First-principles data

tetragonal iron gallium telluride (FeGa2Te4) in P-42m, +2% biaxial strain in the (001) plane by MACE-MPA-0 (machine-learned potential) → energy relative to the unstrained cell 3.237 meV/atom, mean in-plane stress, positive in tension 0.780 GPa